Computed values

r2SCAN meta-GGA run on oxygen vacancy near the interface of (0001)-oriented GaN with Al2O3, 1.1 Å into the amorphous Al2O3 from interface 2, the N face, (000-1), of GaN against Al2O3 (remark: one site in one model; one charge is only metastable; the defect moves or rebonds away from this site; the same calculation in HSE06 missed its lab check) finished: Fermi level position above the GaN VBM where the stable charge state changes between -1 and -2 = 3.43 eV
TASK run on a Ga vacancy near the interface of HfO2 on GaN(0001), 3.5 Å into the GaN from interface 1, the Ga face, (0001), of GaN against HfO2, at a site bonded to 4 N (remark: one site in one model; a metastable level in HSE06; the defect moves or rebonds away from this site; includes a wider rearrangement of the stack; the same calculation in HSE06 missed its lab check) finished: Fermi level position above the GaN VBM where the stable charge state changes between +2 and +1 = 1.70 eV, Fermi level position above the GaN VBM where the stable charge state changes between +2 and -1 = 1.08 eV
r2SCAN meta-GGA run on C-for-N substitution near the interface of pseudomorphic Al0.25Ga0.75N on GaN(0001), 3.6 Å into the Al0.25Ga0.75N from interface 1, the Ga face, (0001), of GaN against Al0.25Ga0.75N (remark: one site in one model; the same calculation in HSE06 missed its lab check) finished: Fermi level position above the GaN VBM where the stable charge state changes between 0 and -1 = 0.46 eV
HISS run on Ga vacancy near the interface between Al2SiO5 and GaN(0001), 6.1 Å into the GaN from interface 1, the Ga face, (0001), of GaN against Al2SiO5, at a site bonded to 4 N (remark: one site in one model; a metastable level in HSE06; the defect moves or rebonds away from this site; a broken-symmetry spin state; the same calculation in HSE06 missed its lab check) finished: Fermi level position above the GaN VBM where the stable charge state changes between +2 and +1 = 0.72 eV
HISS run on Ga_Si near the SiO2/GaN polar-face interfaces, 2.0 Å into the amorphous SiO2 from interface 1, the Ga face, (0001), of GaN against SiO2, at a site bonded to 4 O (remark: one site in one model; the same calculation in HSE06 missed its lab check) finished: Fermi level position above the GaN VBM where the stable charge state changes between 0 and -1 = 1.38 eV
HISS run on near-interface H_i at the GaN(0001)/pseudomorphic Al0.5Ga0.5N interface, 6.3 Å into the Al0.5Ga0.5N from interface 1, the Ga face, (0001), of GaN against Al0.5Ga0.5N, bonded to 1 Ga + 1 N at charge +1, bonded to 2 Al + 1 Ga at charge -1 (remark: one site in one model; its depth differs with its charge; the same calculation in HSE06 missed its lab check) finished: Fermi level position above the GaN VBM where the stable charge state changes between +1 and -1 = 3.28 eV
TASK run on an N dangling bond (backed by two Si) with O in place of the N near the interface of Si3N4 on the polar faces of GaN, 2.5 Å into the amorphous Si3N4 from interface 2, the N face, (000-1), of GaN against Si3N4 (remark: one site in one model; one charge is only metastable; the same calculation in HSE06 missed its lab check) finished: Fermi level position above the GaN VBM where the stable charge state changes between -1 and -2 = 3.61 eV